strontium ruthenium hydride Sr2RuH6 in #225 | HSE | theoretical smallest direct gap 3.658 eV